First-principles data

baddeleyite (zirconia), tantalum-on-zirconium substitution neighboring a magnesium-on-zirconium substitution, q = -2, S = 1/2, approximately C1 symmetry / HSE06 / net spin magnetization summed over all Mg sites 0.00 electrons / net spin magnetization summed over all O sites 0.24 electrons / net spin magnetization summed over all Ta sites 0.64 electrons / net spin magnetization summed over all Zr sites 0.12 electrons
alpha-quartz silica (space group No. 154), sulfur-on-oxygen substitution neighboring a magnesium-on-silicon substitution, q = +1, S = 1/2, approximately C1 symmetry / PBEsol on HSE06 geometries (remark: this charge is never the stable one) / net spin magnetization summed over all Mg sites 0.00 electrons / net spin magnetization summed over all O sites 0.37 electrons / net spin magnetization summed over all S sites 0.61 electrons / net spin magnetization summed over all Si sites 0.02 electrons
rock-salt magnesium oxide, technetium-on-magnesium substitution, S = 1 center, net charge +1, near-D4h geometry / r2SCAN on HSE06 geometries / net spin magnetization summed over all Mg sites 0.02 electrons / net spin magnetization summed over all O sites 0.38 electrons / net spin magnetization summed over all Tc sites 1.60 electrons